PBEsol ΔSCF on r²SCAN+rVV10 geometries run on hydrogen-passivated Si(100)-2×1 surface with a single H on every dimer atom, C atom (in C11H21O2; bonded to 4 C; one of 2 alike) of reacted 2,2,6,6-tetramethyl-3,5-heptanedione (enol) (turned into C11H21O2 (with H from the slab, on Si)), coverage 0.42 per nm² (remark: not checked against measurements; other products may be lower) finished: core-level C 1s binding-energy shift (relative to C bonded to 4 C in gaseous Hthd, 1.53, 1.53, 1.54 and 1.54 Å from its heavy neighbours) = -1.21 eV
r²SCAN ΔSCF run on β-Si3N4 (P63/m), C on N's site next to Ge on Si's site, charge +1, on the N site with 3 Si at 1.73 Å, atom: C with 1 N at 1.69 Å, 2 Si at 1.89 to 1.90 Å and 1 Ge at 1.95 Å, part of the defect (remark: such values missed their lab check) finished: C 1s core-level binding energy shift relative to substitutional C on the Si site in charge state 0 = -4.33 eV, initial-state component of the C 1s XPS chemical shift, referenced to carbon substituting for silicon in the 0 charge state = -3.89 eV, core-hole screening contribution to the C 1s binding-energy shift with respect to substitutional C_Si with charge 0 = -0.44 eV
PBEsol ΔSCF on r²SCAN+rVV10 geometries run on α-cristobalite SiO2(101) with 4.9 single silanols per nm², C atom (in C10H25HfN2O; bonded to 3 H and C; one of 5 alike) of the adsorbed product of the step O-Hf(NEtMe)3* + tBuOH → O-Hf(NEtMe)2(OtBu)* + HNEtMe (earlier: Hf(NEtMe)4 binds at O-H and loses NEtMe as HNEtMe), coverage 0.61 per nm² (remark: not checked against measurements; the product may have lower forms) finished: core-level C 1s binding-energy shift (relative to C bonded to 3 H and C in gaseous tBuOH) = -0.49 eV
PBEsol ΔSCF on r²SCAN+rVV10 geometries run on a-HfO₂ functionalized with OH at 6.7 groups/nm², C atom (bonded to H and 2 C; one of 4 alike) of intact adsorbed benzotriazole, coverage 0.84 per nm² (remark: not checked against measurements; one small patch, and a learned potential made the glass) finished: core-level C 1s binding-energy shift (relative to C bonded to H and 2 C in gaseous benzotriazole, 1.38 and 1.40 Å from its heavy neighbours) = -0.82 eV
PBEsol ΔSCF on r²SCAN+rVV10 geometries run on Ru(0001), with a quarter layer of O in hcp hollows (2×2), C atom (in C2H6N; bonded to 3 H and N; C-N 1.47 Å) of the adsorbed product of the step Hf(NMe2)4 → Hf(NMe2)3* + NMe2*, coverage 0.99 per nm² (remark: not checked against measurements; the product may have lower forms) finished: chemical shift of the carbon 1s binding energy relative to C with 3 H and one N as neighbours in TDMAH vapour, with the surface's pre-adsorption work function added = -0.45 eV
PBEsol ΔSCF on r²SCAN+rVV10 geometries run on clean NiAl(110) surface, C atom (bonded to 3 H and N; one of 3 alike) of intact adsorbed NMe3, coverage 1.08 per nm² (remark: not checked against measurements; the hole is probably overscreened in this small cell) finished: core-level C 1s binding-energy shift (relative to C bonded to 3 H and N in gaseous NMe3, after adding the adsorbate-free surface's work function) = -0.53 eV
PBEsol ΔSCF on r²SCAN+rVV10 geometries run on bare (111)-oriented iridium surface, C atom (in CH; bonded to H, and to 3 Ir of the surface) of reacted CH2 (split into CH (on Ir) and H (on Ir)), coverage 0.98 per nm² (remark: not checked against measurements; other products may be lower) finished: ΔBE(C 1s) vs. C bonded to 4 H in gas-phase CH₄, after adding the work function Φ of the adsorbate-free surface = -1.28 eV
HSE06 ΔSCF on r²SCAN+rVV10 geometries run on hydroxylated α-Al₂O₃(0001) termination with 15.3 μ-OH/nm², C atom (bonded to 3 H and Al; one of 2 alike) of intact adsorbed AlMe2F, coverage 0.73 per nm² (remark: not checked against measurements) finished: core-level C 1s binding-energy shift (relative to C bonded to 3 H and Al in gaseous AlMe2F) = -2.31 eV
HSE06 ΔSCF on r²SCAN+rVV10 geometries run on dimer-reconstructed Si₀.₅Ge₀.₅(100) bearing OH on Si and H on Ge in all dimers, in an alternating left-right pattern along the row, C atom (in C5H8O2; bonded to O and 2 C, and to Ge of the surface) of reacted acetylacetone (enol) (inserted into a surface Ge-Si bond), coverage 0.82 per nm² (remark: not checked against measurements; one random arrangement of the alloy; other products may be lower) finished: C 1s CLS (ref. C in gas-phase acacH, bonded to O and 2 C, heavy-neighbour distances 1.25, 1.43 and 1.50 Å) = -2.52 eV
r²SCAN ΔSCF on r²SCAN+rVV10 geometries run on pristine (010) facet of β-phase Ga₂O₃, C atom (in C2H3O2; bonded to 2 O and C) of reacted acetic acid (split into C2H3O2 (on Ga) and H (on O)), coverage 0.73 per nm² (remark: not checked against measurements; the surface is metastable, as it has a lower form; other products may be lower; less sure, as electrons probably drifted into a level that the hole pulls down) finished: C 1s core-level shift with respect to C bound to 2 O and another C in gaseous AcOH = -0.16 eV, ΔBE_final-state(C 1s) vs. C bonded to 2 O and C in AcOH(g) = -1.97 eV
PBEsol ΔSCF on r²SCAN+rVV10 geometries run on hydrogen-passivated Ge(100)-2×1 surface with a single H on every dimer atom, C atom (in C6H18HfN3; bonded to 3 H and N; one of 6 alike) of the adsorbed product of the step Ge-H* + Hf(NMe2)4 → Ge-Hf(NMe2)3* + HNMe2, coverage 0.78 per nm² (remark: not checked against measurements; the product may have lower forms) finished: core-level shift (CLS) of C 1s referenced to the C atom with 3 H and one N as nearest neighbors in an isolated Hf(NMe2)4 molecule = -0.12 eV
r²SCAN ΔSCF run on 4H-silicon carbide (#186), O dopant on a C site paired with H in an interstitial position, 4H polytype, charge +1, on the C site with 4 Si at 1.88 to 1.90 Å, atom: C with 4 Si at 1.88 to 1.93 Å, 3.1 Å from the defect (remark: such values missed their lab check) finished: C 1s core-level shift relative to the same site in the perfect crystal = 0.69 eV, C 1s binding energy minus its site-averaged value in the defect-free lattice = 0.66 eV, C 1s BE shift due to initial-state effects, relative to the same lattice site in the pristine bulk = 0.76 eV, core-hole screening component of the carbon 1s XPS chemical shift vs. the same crystallographic site in the defect-free crystal = -0.07 eV
RPBE ΔSCF on r²SCAN+rVV10 geometries run on clean C54 TiSi₂(001) surface, C atom (in C3H9Pt; bonded to 3 H and Pt, and to Ti of the surface; one of 2 alike) of reacted Pt(MeCp)Me3 (split into C3H9Pt (on Si and Ti) and C6H7 (on Ti)), coverage 0.64 per nm² (remark: not checked against measurements; the thin slab distorts; the surface is metastable, as it has a lower form; other products may be lower) finished: C 1s core-level shift (CLS) referenced to C bonded to 3 H and Pt in a free MeCpPtMe3 molecule, with the adsorbate-free substrate's work function added = -1.22 eV
r²SCAN ΔSCF on r²SCAN+rVV10 geometries run on hydroxylated m-ZrO₂(1̄11) slab with 4.5 bridge-bonded OH per nm² of surface, C atom (in C5H6OZr; bonded to H, 2 C and Zr; one of 5 alike) of the adsorbed product of the step (O)2Zr(C5H5)(NMe2)* + H2O → (O)2Zr(C5H5)(OH)* + HNMe2 (earlier: ZrCp(NMe2)3 binds at O-H and loses NMe2 as HNMe2, then the grafted group loses NMe2 as HNMe2 to another O-H), coverage 0.75 per nm² (remark: not checked against measurements; the product may have lower forms) finished: core-level C 1s binding-energy shift (relative to C bonded to H, 2 C and Zr in gaseous ZrCp(NMe2)3) = -0.58 eV, initial-state part of the C 1s shift (relative to C bonded to H, 2 C and Zr in gaseous ZrCp(NMe2)3) = 0.24 eV, final-state (screening) part of the C 1s shift (relative to C bonded to H, 2 C and Zr in gaseous ZrCp(NMe2)3) = -0.82 eV
PBEsol ΔSCF on r²SCAN+rVV10 geometries run on bare a-InGaZnO₄, C atom (in C2H3O2; bonded to 2 O and C) of reacted acetic acid (split into C2H3O2 (on In and Zn) and H (on O)), coverage 0.86 per nm² (remark: not checked against measurements; one small patch, and a learned potential made the glass; other products may be lower; less sure, as electrons probably drifted into a level that the hole pulls down) finished: C 1s core-level shift with respect to C bound to 2 O and another C in gaseous AcOH = -0.68 eV
r²SCAN ΔSCF on r²SCAN+rVV10 geometries run on bare W(110), C atom (in C8H23N4Ti; bonded to 3 H and N; one of 6 alike) of reacted Ti(NMe2)4 (split into C8H23N4Ti (on W) and H (on W)), coverage 0.88 per nm² (remark: not checked against measurements; other products may be lower; the hole is probably overscreened in this small cell; a charge-transfer final state, so the main line may lie higher) finished: ΔBE(C 1s) relative to C bound to 3 H and N in TDMAT vapor, with the surface's pre-adsorption work function φ added = 0.59 eV, final-state (screening) part of the C 1s shift (relative to C bonded to 3 H and N in gaseous Ti(NMe2)4, after adding the adsorbate-free surface's work function) = -1.51 eV